Within r²SCAN+rVV10, Ag2HgI4 (silver tetraiodomercurate(II)) (I-4) is found to have a compression modulus of 20 GPa.
Ta3SBr7 (Cm) was studied in r²SCAN+rVV10, where its compression modulus equals 35 GPa.
Within r²SCAN+rVV10, IrTaS4 (Pmn21) is found to have a compression modulus of 49 GPa.
In2Pd5La (Immm) was studied in r2SCAN, where its compression modulus equals 110 GPa.